Calculated properties

r2SCAN+rVV10, averaged at 300 K gives Cu2CdSiSe2S2 (C2) an average effective mass of holes of 0.94 mₑ. r2SCAN+rVV10, without spin-orbit coupling, averaged at 300 K, over all directions gives NaInGeSe4 (P21/c) an average effective mass of holes of 2.52 mₑ. r2SCAN+rVV10, without spin-orbit coupling, averaged at 300 K, over all directions gives CaGeSe2 (Pm) an average effective mass of holes of 0.36 mₑ. r2SCAN+rVV10, averaged at 300 K gives ZnSiF6 (zinc hexafluorosilicate) (R-3) an average effective mass of holes of 4.49 mₑ. r2SCAN+U+rVV10, without spin-orbit coupling, averaged at 300 K, over all directions gives beta-NiUO4 an average effective mass of holes of 3.25 mₑ. r2SCAN, averaged at 300 K, over all directions gives ilmenite potassium metaantimonate an average effective mass of holes of 8.36 mₑ. r2SCAN+rVV10, averaged at 300 K predicts that ZnHfF6 (Fm-3m) has an average effective mass of holes of 1.48 mₑ. r2SCAN+rVV10, without spin-orbit coupling, averaged at 300 K, over all directions predicts that Bi2WO6 (C2/m) has an average effective mass of holes of 2.84 mₑ. r2SCAN, averaged at 300 K, over all directions predicts that cadmium metagermanate ilmenite (R-3) has an average effective mass of holes of 3.03 mₑ. r2SCAN+rVV10, averaged at 300 K gives KLaW2O8 (potassium lanthanum tungstate) (C2/m) an average effective mass of holes of 5.70 mₑ. r2SCAN+rVV10, without spin-orbit coupling, averaged at 300 K, over all directions gives LiScS2 (R-3m) an average effective mass of holes of 0.78 mₑ. r2SCAN+rVV10, without spin-orbit coupling, averaged at 300 K, over all directions gives BiMg2O2(AsO4) (Cmcm) an average effective mass of holes of 3.25 mₑ.